BiCu3S3 [P212121] / r2SCAN meta-GGA / cohesion energy: 3.54 eV atom⁻¹
palladium iodate [Pbca] / r2SCAN meta-GGA / cohesion energy: 2.94 eV atom⁻¹
chromium germanium carbide MAX phase / r2SCAN meta-GGA / cohesion energy: 4.65 eV atom⁻¹
NaO3Os [Pnma] / r2SCAN meta-GGA / cohesion energy: 4.96 eV atom⁻¹